DFT results

- Na5Lu6AuS12 (C2, No. 5): HSE06 density 5.38 g/cm³
- Na2ZnGeO4 (Pc, No. 7): r2SCAN net moment 0.00 μB/atom
- BaNi12Be6 (R-3m, No. 166): r2SCAN calculated band gap 0.00 eV
- WTeSe (P-3m1, No. 164): vdW-DF-cx energy of formation -0.28 eV/atom